orthorhombic TiAlO₃ in Pnma; r2SCAN (remark: doubtful: the reference from which the result counts may be unsound); energy of mixing from Al2O3 and Ti2O3 in the Pbcn structure 18.31 meV/atom